{"formula": "monoclinic Al1 B1 Mn1 (010)", "sg": "#12", "case": "7.3-Å-thick slab", "xc": "r2SCAN+rVV10", "electron work function [eV]": 4.65}
{"formula": "orthorhombic Ca2 Ir1 Sr1", "sg": "#63", "case": "neutral calcium antisite on the strontium site (Ca_Sr), 24-atom supercell", "xc": "DFT (PBEsol)", "mean density of states in a window of roughly ±0.4 eV centred on EF [states/eV per atom]": 0.516}
{"formula": "K1 Li1 S1", "case": "(100)-oriented film, ca. 13 Å thick, outermost potassium exchanged for rubidium", "xc": "r2SCAN meta-GGA", "IP [eV]": 3.89}
{"formula": "Li2CaI4", "sg": "C2/m", "case": "(110) surface, 13.0 Å film", "xc": "DFT (PBEsol)", "IP [eV]": 6.50}
{"formula": "Cu2I4BrCl", "sg": "Pm", "xc": "DFT-LDA", "isotropic aggregate VP [km s⁻¹]": 2.849, "transverse sound velocity vt of the polycrystalline aggregate [km s⁻¹]": 1.460, "Debye temperature from elastic wave velocities [K]": 161.5}
{"formula": "stannite Ag2ZnSnS4", "case": "manganese at the silver position (Mn_Ag), on 1 of 8 sublattice sites", "xc": "DFT (PBEsol)", "substitution energy E_sub [eV]": -0.09}
{"formula": "tetragonal Cr1 Nb2 Ru1", "sg": "#123", "xc": "DFT (PBEsol)", "cell volume per atom [Å^3/atom]": 14.9}
{"formula": "trigonal ordered Sr0.5Ca0.5AgAs (11-20)", "sg": "#164", "case": "6.7-Å-thick slab", "xc": "r2SCAN meta-GGA", "electron affinity χ [eV]": 3.88}
{"formula": "AlSeI", "sg": "C2/m", "case": "As substituting for Se, 1 in 12", "xc": "DFT-LDA", "remark": "doubtful", "M_tot per cell [Bohr magnetons]": 0.000, "largest atomic spin magnetic moment [Bohr magnetons]": 0.000}
{"formula": "LaYAu4", "case": "(101) film, about 10 Å thick, with Pd for the outermost Au", "xc": "r2SCAN meta-GGA", "electron work function [eV]": 3.89}
{"formula": "KP2BiSe6", "sg": "P21", "case": "neutral Se vacancy (site 2 of 6), 40-atom cell, from the pure elements", "xc": "r2SCAN meta-GGA", "ΔEf [eV]": 0.80}
{"formula": "orthorhombic Mg1 Pd6 Zn5 (010)", "sg": "#65", "case": "12.3-Å-thick slab", "xc": "PET-OMAD-S (machine-learned potential)", "surface energy [J/m²]": 1.46}
{"formula": "chalcopyrite MgSiAs2", "sg": "#122", "case": "vanadium at the magnesium position, on 1 of 10 sublattice sites", "xc": "DD-r2SCANH", "M_tot per cell [Bohr magnetons]": 3, "largest atomic spin magnetic moment [Bohr magnetons]": 2.532}
{"formula": "orthorhombic Bi1 Cu3 S4", "sg": "#31", "xc": "BEEF-vdW", "remark": "doubtful: it includes the strain energy of another functional's geometry", "formation energy per atom [eV per atom]": -0.24}
{"formula": "Al4PAsSb2", "sg": "Amm2", "case": "Zn substituting for Al (next to 2 As and 2 Sb), 1 in 24", "xc": "HSE06 hybrid DFT", "theoretical largest energy gap near the Fermi level [eV]": 1.051, "theoretical energy gap between occupied and unoccupied states [eV]": 0.000}
{"formula": "Ru2Co2NiAl5", "sg": "R-3m", "xc": "r2SCAN meta-GGA", "cell volume per atom [Å^3/atom]": 12.2}